Compound & Space group & Case & Functional & Remark & Quadrupole coupling eQVzz/h of ⁹³Nb [MHz] \\
\hline
monoclinic HfO2 & P21/c & C on O's site next to Nb on Hf's site, charge +2, spin 1/2, on the O site with 3 Hf at a mean 2.08 Å, about C1 symmetry, nucleus: Nb with 6 O at 1.99 to 2.19 Å and 1 C at 2.02 Å, part of the defect, 2.02 Å from the atom with the most spin & DD-PBE0 on HSE06 geometries & not checked against measurements & 121 \\